Calculated properties

At the r2SCAN level, an In atom (bonded to 5 O at 2.04 to 2.19 Å) in amorphous InGaZnO4 (defect-free, quenched sample 1) (remark: such values missed their lab check, which had only other elements; a learned potential made the glass) shows a quadrupole coupling C_Q of ¹¹⁵In of 323 MHz and a field-gradient asymmetry η of 0.68.